DFT results

Task: estimate the r2SCAN result for Fe2IrB (space group Cmcm).
Answer: DOS at the Fermi level 0.45 per eV per atom

Task: estimate the r²SCAN+rVV10 result for Sn3AsS6 (space group P21/m).
Answer: DOS at the Fermi level 0.23 per eV per atom

Q: What does r2SCAN give for HfMoAl (space group Amm2)?
A: The DOS at the Fermi level is 0.77 per eV per atom.

Q: What does r2SCAN give for V6Cr5Ni (space group Immm)?
A: The DOS at the Fermi level is 0.77 per eV per atom.